Simulation summary

Compound & Space group & System & Functional & Remark & Result \\
\hline
Ba4Rh2AuZn & P-6m2 & (11-20) surface, 9.0 Å film & LDA & - & density of electronic states g(E) within roughly 0.2 eV on either side of the Fermi level 0.693 states/eV per atom \\
Pd3NiSi4 & Pm & neutral Ni-on-Pd antisite (site 3 of 3), 32-atom cell, from the pure elements & r²SCAN & - & defect formation enthalpy ΔHf 0.19 eV \\
LaY2In3 & P4/mmm & (110) surface, 5.3 Å film & GGA-PBEsol & - & density of electronic states g(E) within roughly 0.2 eV on either side of the Fermi level 0.924 states/eV per atom \\
Hf6CN5 & P2/m & - & GGA-PBEsol & - & density of electronic states g(E) within roughly 0.4 eV on either side of the Fermi level 0.260 states/eV per atom \\
Rh5Pt & P-62m & neutral Rh_Pt, 36-atom cell & GGA-PBEsol & - & density of electronic states g(E) within roughly 0.4 eV on either side of the Fermi level 1.689 states/eV per atom \\
La5PSb4 & I4/mmm & (110) surface, 12.7 Å film & PET-MAD-S 1.6 (machine-learned potential) & - & surface formation energy 0.50 J m⁻² \\
Hf2Pt8AlNi5 & P1 & far pair & GGA-PBEsol & doubtful: the cells may differ in a second way, such as a distortion that only some of them made, so their differences needn't come from the stated change & pair interaction energy E_int (negative values indicate attraction) 1.376 eV \\
Mg5ZnO6 & R32 & N_O (site 1 of 3), 1 in 24 & HSE & - & calculated energy gap between occupied and unoccupied states 2.429 eV; total magnetic moment per cell 1 μB; max. atomic spin moment ms 0.529 μB \\
V5Pt4Pd & P4/mmm & - & BEEF-vdW & - & density of electronic states g(E) within roughly 0.4 eV on either side of the Fermi level 0.971 states/eV per atom \\
AlB2N2P & P3m1 & C substituting for P (3-fold site), 25% C & r2SCAN+rVV10 & - & density of electronic states g(E) within roughly 0.4 eV on either side of the Fermi level 0.073 states/eV per atom \\
Pt5Ni(10-10) surface & P-62m & 4.1 Å film & HSE & doubtful: it includes the strain energy of another functional's geometry & surface formation energy 1.87 J m⁻² \\
BaBi2F12 & P-1 & - & SCAN0 & doubtful & calculated widest band gap in the vicinity of the Fermi level 5.931 eV \\
auricupride (AuCu3) & - & In_Cu, 8.33% In & HSE & - & density of electronic states g(E) within roughly 0.4 eV on either side of the Fermi level 0.253 states/eV per atom \\
monoclinic CaGe2O5 & - & vanadium at the Ge position (6-fold site), 1 in 8 & LDA & - & total magnetic moment per cell 1 μB; max. atomic spin moment ms 1.060 μB \\
BaCa & P4/nmm & (100) surface, 11.7 Å film & GGA-PBEsol & - & work function φ 2.55 eV \\
InAl2Ga3Se5S & Cm & - & r2SCAN+D3(BJ) & - & average nearest-neighbor distance around Ga (CN = 4) 2.459 Å; average nearest-neighbor distance around Al (CN = 4) 2.455 Å \\